Simulation summary

crystal & space group & functional & remark & energy of mixing ΔE$_{mix}$ (reference states: Ga$_2$Se$_5$ and Ga$_2$S$_5$, both in space group I4/m) [meV per atom] \\
\hline
Ga$_2$Se$_3$S$_2$ & Cm, monoclinic & hybrid DFT (HSE06) & doubtful: the cell and its end members may not have kept one structure & -40.48 \\